[LC-ωPBE-D3(BJ)/SMD//B3LYP-D4] B-O bond cleavage in BF2-OSi(OH)3 (a borosilicate glass cluster model) by F⁻ in aqueous solution, 1 M etchant, 3 more waters treated explicitly, associative channel (remark: this method missed its lab check): Gibbs energy of the intermediate relative to the separated reactants (adduct, 25 °C) = -47.2 kJ/mol
[ωB97M-V/C-PCM//B3LYP-D4] cleavage of the Si–Si bond in the Si cluster model Si(SiH3)F2-SiH3 by H3PO4 in water, 1 M etchant, 3 more waters treated explicitly, associative channel (remark: this method missed its lab check): Gibbs energy of the intermediate relative to the separated reactants (adduct, 25 °C) = 16.0 kJ/mol